Q: What does r²SCAN+D4, with independent particles give for GeAs4Se4 (space group P-3m1, No. 164)?
A: The film's extinction coefficient k at 193 nm is 1.76 and the film's refractive index n at 193 nm is 0.87.

Task: estimate the r²SCAN+rVV10, with independent particles result for Ga3RuGd (space group Pm-3m, No. 221).
Answer: film's extinction coefficient k at 193 nm 2.36 and film's refractive index n at 193 nm 1.52

Q: What does r²SCAN, with independent particles give for SmPtSn (space group P-62m)?
A: The film's extinction coefficient k at 193 nm is 2.10 and the film's refractive index n at 193 nm is 1.40.

Q: What does r²SCAN, with independent particles give for gold (Au)?
A: The film's extinction coefficient k at 193 nm is 1.22, the film's refractive index n at 193 nm is 1.78 and the thickness for an optical density of 3 at 193 nm is 88 nm.

Task: estimate the r²SCAN, with independent particles result for AuSb2 (space group Pa-3).
Answer: film's extinction coefficient k at 193 nm 1.91 and film's refractive index n at 193 nm 0.99

Task: estimate the r²SCAN+rVV10, with independent particles result for In3Se2 (space group R-3m, No. 166).
Answer: film's extinction coefficient k at 193 nm 1.69, film's refractive index n at 193 nm 1.19 and thickness for an optical density of 3 at 193 nm 66 nm

Q: What does r²SCAN+rVV10 with the gap of HSE06, with independent particles give for SnGaZnSb3 (space group I-42d, No. 122)?
A: The film's extinction coefficient k at 193 nm is 2.42 and the film's refractive index n at 193 nm is 0.96.

Task: estimate the r²SCAN+rVV10, with independent particles result for Bi2In5Te (space group Cm, No. 8).
Answer: film's extinction coefficient k at 193 nm 1.98 and film's refractive index n at 193 nm 0.67